orthorhombic ordered In0.5Ga0.5P0.5As0.5 [Pmm2], -0.75% biaxial strain in the (001) plane by DFT (LDA) -> strain-induced change in total energy 0.895 meV atom⁻¹, mean in-plane stress σ_∥ (positive = tensile) -0.813 GPa
CuPt-ordered In0.5Ga0.5As [R3m], -1.5% biaxial strain in the (0001) plane, other dimensions held by DFT-PBEsol -> strain-induced change in total energy 6.062 meV atom⁻¹, mean in-plane stress σ_∥ (positive = tensile) -2.434 GPa
14H-SiC, +3% biaxial strain in the (0001) plane, other dimensions held by Tersoff (force field) -> strain-induced change in total energy 32.58 meV atom⁻¹, mean in-plane stress σ_∥ (positive = tensile) 16.18 GPa
KCrAs2O7 [C2], -4.5% biaxial strain in the (001) plane by SevenNet-0 (machine-learned potential) (remark: doubtful: the cells may differ in a second way, such as a distortion that only some of them made, so their differences needn't come from the stated change) -> strain-induced change in total energy 14.44 meV atom⁻¹, mean in-plane stress σ_∥ (positive = tensile) -2.385 GPa
trigonal Na2PO8Cl [P3], -1.5% uniaxial strain along [0001] by RPBE (remark: doubtful: it relaxed to a cell whose proportions differ from the given one's by over 8%) -> strain-induced change in total energy 0.339 meV atom⁻¹, axial stress under uniaxial loading (tensile positive) -0.234 GPa
monoclinic Pb6SeTe5 [P2/m], +1.5% shear strain between [100] and [001] by DFT-PBE -> strain-induced change in total energy 0.957 meV atom⁻¹, τ 0.594 GPa
trigonal Ga2InScO6 [P-3m1], -3% biaxial strain in the (10-10) plane, other dimensions held by DFT-PBEsol -> strain-induced change in total energy 29.73 meV atom⁻¹, mean in-plane stress σ_∥ (positive = tensile) -14.53 GPa
tetragonal ordered Cd0.8Hg0.2Se [I-4m2], +1% biaxial strain in the (100) plane by Stillinger-Weber (force field) -> strain-induced change in total energy 1.776 meV atom⁻¹, mean in-plane stress σ_∥ (positive = tensile) 1.017 GPa
tetragonal ordered Hf0.5Zr0.5O2 [I4_1/a], +4.5% biaxial strain in the (001) plane by SevenNet-l3i5 (machine-learned potential) -> strain-induced change in total energy 68.18 meV atom⁻¹, mean in-plane stress σ_∥ (positive = tensile) 15.26 GPa
CuGaCr2Se6 [R3], -0.5% uniaxial strain along [0001] by MACE-MPA-0 (machine-learned potential) -> strain-induced change in total energy -4.917 meV atom⁻¹, axial stress under uniaxial loading (tensile positive) -0.196 GPa
tetragonal NbP [I4_1md], -3% uniaxial strain along [110] by DFT (LDA) -> strain-induced change in total energy 18.32 meV atom⁻¹, axial stress under uniaxial loading (tensile positive) -12.69 GPa
vacancy-ordered double perovskite ZrCs2I6, +1.6% biaxial strain in the (001) plane by DFT-PBEsol -> strain-induced change in total energy 0.949 meV atom⁻¹, mean in-plane stress σ_∥ (positive = tensile) 0.217 GPa